Calculated properties

Within PBEsol+SOC, LiNiH3 in Pm-3m is found to have a mean density of states in a window of roughly ±0.4 eV centred on E_F of 0.154 states/eV per atom.